compound, space group, system, functional, remark, formation energy [eV]
AlCu2Ti3, P4/mmm, "neutral Ti_Al, supercell size: 24 atoms, reference: pure elements", HSE06, doubtful: it includes the strain energy of another functional's geometry, 0.91
CN4NbTa4, P3m1, "neutral Ta_Nb, supercell size: 40 atoms, reference: pure elements", OFR2, doubtful: it includes the strain energy of another functional's geometry, 0.02